Simulation summary

Q: What does PBEsol give for cubic O2Ti in Fm-3m, cubic (remark: doubtful: it includes the strain energy of another functional's geometry)?
A: The ΔE vs. anatase is 256.2 meV/atom.